[GGA-PBEsol] rhombohedral NiIrSi4 in R-3m: enthalpy of formation = -0.49 eV per atom
[N12] tetragonal Cu2Au in I4/mmm (remark: doubtful: it includes the strain energy of another functional's geometry): enthalpy of formation = -0.04 eV per atom
[HSE] tetragonal Al2Co3Mo in P4/mmm (remark: doubtful: it includes the strain energy of another functional's geometry): enthalpy of formation = -0.14 eV per atom
[AM05] tetragonal Mn2AgAsTe4 in I-42m (remark: not the ground state; doubtful: it includes the strain energy of another functional's geometry): enthalpy of formation = 0.20 eV per atom